r²SCAN, from the optical spectrum run on Li25Lu6Ir5 (P4/mmm), wavelength: 633, thickness: 10 finished: intraband plasma frequency = 3.39 eV
PBEsol, from the optical spectrum run on Lu4S5 (I4/m), wavelength: 633, thickness: 200 finished: intraband plasma frequency = 4.48 eV
r²SCAN+rVV10, from the optical spectrum run on BaMo3Te3 (P63/m), wavelength: 633, thickness: 10 finished: intraband plasma frequency = 2.43 eV
r²SCAN, from the optical spectrum run on Ca4Ga3Si5 (Fmm2) finished: intraband plasma frequency = 4.17 eV